Q: What does BEEF-vdW on rescaled rev-vdW-DF2 geometries give for substitutional I at the Si site 5.0 Å below the Si/Ti-terminated TiSi(210) surface (unit-cell axes b < c < a) (remark: the same calculation in rev-vdW-DF2 missed its lab check on pure metals)?
A: The energy to replace one silicon atom with iodine, referred to gaseous HI less half a molecule of H2 and to solid silicon is 4.13 eV.

Task: estimate the PBEsol on rescaled r2SCAN geometries result for migration of the C interstitial in orthorhombic Si2Zr (Cmcm) (remark: not checked against measurements; one hop wasn't confirmed by a DFT saddle, so a barrier may be higher).
Answer: migration energy E_m along [001] excluding zero-point energy 1.19 eV and diffusion barrier along [001] with r2SCAN zero-point correction 1.15 eV

Q: What does HSE06 at r2SCAN's lattice give for a pair made of Y-site Ge and O-site N (Ge_Y–N_O) in C-type O3Y2 (charge +3, C1 symmetry, local vibrational mode: the highest of 2, mainly a stretch of O-N) (remark: its lab check passed, but had no case like this)?
A: The ω_harm is 1161 cm^-1.

Task: estimate the DD-PBE0 on HSE06 geometries result for a pair made of La-site Y and La-site Zr (Y_La–Zr_La) in hexagonal La2O3 (P-3m1) (charge 0, spin 1/2, about Cs symmetry, nucleus: Y with 6 O at 2.25 to 2.41 Å, part of the defect, 3.95 Å from the atom with the most spin) (remark: this charge is never the stable one).
Answer: Voronoi atomic spin population ρ 0.004 electrons

Task: estimate the r2SCAN+rVV10 result for NH2 adsorbed on amorphous Si3N4 with 4.3 F and 4.3 NH per nm² (coverage 0.86 per nm², intact) (remark: one small patch, and a learned potential made the glass; the surface is metastable, as it has a lower form; a bond of the surface opens).
Answer: net Bader charge of the adsorbate -0.78 e, ΔE_vac on adsorption -0.27 eV and absolute value of the Hirshfeld magnetic moment on the adsorbate 0.00 Bohr magnetons

Task: estimate the HSE06 on r2SCAN geometries result for an O atom (bonded to 3 In and 1 Ga at 1.91 to 2.20 Å) in a-In–Ga–Zn–O with cation ratio In:Ga:Zn = 3:2:1 (pristine, quenched model 5) (remark: such values missed their lab check; a learned potential made the glass).
Answer: ¹⁷O NMR quadrupolar coupling parameter C_Q -2.53 MHz

Task: estimate the r2SCAN result for an O atom (bonded to 2 Ga and 1 Zn; 2.50 Å from the defect) at an O vacancy (charge +2; the missing O was bonded to 2 Ga and 1 Zn; nearest metals Zn at 2.8 Å, Ga at 2.9 Å, Ga at 3.0 Å, Zn at 3.0 Å and Ga at 3.3 Å) in amorphous Ga-Zn oxide (Ga:Zn = 1:2) (remark: not checked against measurements; a learned potential made the glass; includes a lasting rearrangement of the glass; without the cell's charged background, about 0.2 eV higher per unit of positive charge; with the core hole its sign may differ).
Answer: initial-state O 1s core-level shift (CLS) from the mean O binding energy in the defect-free film -0.34 eV and defect-induced initial-state shift in the O 1s binding energy of the same atom 0.29 eV

Q: What does transition-state theory on r2SCAN+rVV10 give for the reaction Se-Se + H2S → Se-SH + H-Se of one molecule with one Se-Se bond in amorphous GeSe2 (at one 2.34 Å bond picked for a low transition state and for a low product, with the attacked Se bonded to 1 Se and 1 Ge, and the leaving Se to 1 Se and 1 Ge at an angle of 101° to the bond) (remark: not checked against measurements; a learned potential made the glass; other bonds change too; a higher saddle may lie on the way; counted from a lower form of the glass; no tunnelling or back reaction)?
A: The log10 per-bond rate (s⁻¹, equilibrated with 1 bar of gas, 400 °C) is -1.2 and the log10 per-bond rate (s⁻¹, equilibrated with 1 bar of gas, 900 °C) is 1.4.